Simulation summary

Rb2K2AuBr2Cl (P2/m, #10), +3.6% equibiaxial strain in (001) | PBEsol | V/N: 37.5 Å³ per atom
Al3PAs2 (P-3m1) | r2SCAN | enthalpy of formation: -0.30 eV/atom
Li5PO5 (C2/m, #12) | r²SCANh | calculated direct band gap: 5.317 eV
Hf4Ru3Co (Pmmm, #47), +1% equibiaxial strain in (001) | LDA | density of states within about 0.2 eV of the Fermi energy: 0.598 states/eV per atom | maximum local spin moment: 0.000 Bohr magnetons